* CrAl3 (space group I4/mmm), -1% uniaxial strain along [001]: GGA-PBEsol (remark: not the ground state) avg. transverse strain ε_T 0.236 %
* Ba1 F1 Na1 Se1 (space group #129): SevenNet-0 (machine-learned potential) E_f -2.37 eV per atom
* Cr1 Li1 S2 (space group #164), on the lattice of LiCrSe2: DFT-LDA net magnetic moment μ 0.75 μ_B/atom
* C1 Se2 (space group #136): rev-vdW-DF2 (remark: doubtful) hole eff. mass (directional harmonic avg.) 1.549 m₀
* Cr1 O6 Ru1 Tl1 (space group #163): HSE (remark: doubtful) maximum site-projected spin moment 2.077 μ_B
* Ag1 In2 Zn1 (space group #166): PET-OMAD-S (machine-learned potential) (remark: without LO-TO splitting) highest phonon wavenumber at q = 0 (without LO–TO splitting) 179 cm-1
* C1 N1 (space group #58): DFT-LDA hole eff. mass (directional harmonic avg.) 0.652 m₀
* Mn1 O8 Ta3 (space group #8), on the lattice of V3MnO8: HSE net magnetic moment μ 0.33 μ_B/atom
* Mn3 Pt1 (space group #221), spins parallel: GGA-PBEsol length of lattice vector a 3.590 Å, calculated density 12.91 g cm⁻³, average nearest-neighbor distance ⟨d_NN⟩ 2.539 Å
* F1 O2 Rb1 Se1 (space group #11), +1.6% biaxial strain in the (001) plane, other dimensions held: HSE theoretical E_g (direct) 5.265 eV, hole eff. mass (directional harmonic avg.) 3.773 m₀, strain energy E_s 0.938 meV/atom, average in-plane normal stress (+ tensile, − compressive) 0.605 GPa
* Cr1 Rb1 Se2 (space group #166), spins up-up-down-down: HSE (remark: doubtful: the k-mesh, or the interpolation on it, may be too coarse) energy relative to the ferromagnetically initialized state 62.13 meV per Cr atom
* Au1 S3 Sr1 Y1 (space group #63): GGA-PBEsol minimum optical phonon frequency ω_min at the Γ point (imaginary modes negative) 24.11 cm-1
* Ag7 Cu2 (space group #162): GGA-PBEsol electronic DOS in a window of about ±0.2 eV centered on the Fermi energy 0.240 states/eV per atom
* FeZn12 (space group Im-3): BLYP net magnetic moment μ 0.15 μ_B/atom
* C2 Hf3 Mo2 N3 (space group #160), at 7.5 GPa: HSE average volume per atom 11.1 Å^3/atom
* SrMg2Ti2O7 (space group P1), Cm order with 67% unlike pairs: SevenNet-0 (machine-learned potential) average volume per atom 11.7 Å^3/atom
* Ga3 Mn2 (space group #164), -2.4% biaxial strain in the (0001) plane: v2-sregTM electronic DOS in a window of about ±0.2 eV centered on the Fermi energy 0.666 states/eV per atom, spin polarization P close to the Fermi level 24.86 %, maximum site-projected spin moment 1.836 μ_B
* Al6 As4 N1 P1 (space group #6): GGA-PBEsol electronic DOS in a window of about ±0.4 eV centered on the Fermi energy 0.034 states/eV per atom
* Co8 Cu1 (space group #139): TM electronic DOS in a window of about ±0.2 eV centered on the Fermi energy 0.904 states/eV per atom, spin polarization P close to the Fermi level -66.99 %, maximum site-projected spin moment 1.701 μ_B
* chalcopyrite AgGaS2 (space group I-42d), -1.6% biaxial strain in the (100) plane: SG4 electron band mass 0.14 m₀
* As1 In3 N1 Sb1 (space group #8), Cm order with 67% unlike pairs: SevenNet-0 (machine-learned potential) G_VRH 9.08 GPa, isotropic Young's modulus in the Voigt–Reuss–Hill (VRH) scheme 25.64 GPa, maximum zone-centre phonon frequency ω_max of the modelled cell 455.6 cm-1, total energy with respect to the Cm configuration with 33% unlike-atom pairs -57.08 meV/atom, Voigt-Reuss-Hill Poisson ratio ν_VRH 0.412, longitudinal wave speed c_L in a polycrystal 3.233 km s⁻¹
* S2 Ta1 (space group #205): optB86b-vdW electronic DOS in a window of about ±0.4 eV centered on the Fermi energy 0.882 states/eV per atom
* Bi1 Na2 Rb1 (space group #59): GGA-PBEsol E_f -0.38 eV per atom
* Sr3Sc2Cr2As2O5 (space group I4/mmm): GGA-PBEsol E_f -2.31 eV per atom
* ordered Ba₀.₅Ca₀.₅CuAs (space group #164): GGA-PBEsol E_f -0.79 eV per atom
* Sc2CoAgAl4 (space group Amm2): GGA-PBEsol electronic DOS in a window of about ±0.2 eV centered on the Fermi energy 0.470 states/eV per atom
* C₁₄H₉I (space group #62), at 3 GPa: HSE06+D3(BJ) (remark: without LO-TO splitting) highest phonon wavenumber at q = 0 (without LO–TO splitting) 3254 cm-1
* C₁₇H₂₂B₁₀ (space group #2), at 1 GPa: HSE06+D3(BJ) electron band mass 3.69 m₀
* Sb2 Se3 (space group #164): r²SCAN (remark: doubtful: it includes the strain energy of another functional's geometry) E_f -0.26 eV per atom; vs measured: Sb2 Se3 (Pnma): formation enthalpy -128.7 kJ/mol (298.15 K, weighted average of two determinations, calorimetry)
* ordered BaMg₀.₅Hg₀.₅As₂ (space group #119): rVV10 theoretical band gap 0.00 eV
* Bi1 Sb1 Se2 Te1 (space group #166): r²SCAN+D3(BJ) average volume per atom 29.8 Å^3/atom
* Hf2 P2 Pd1 Ru1 (space group #122): HLE16 hole eff. mass (directional harmonic avg.) 0.329 m₀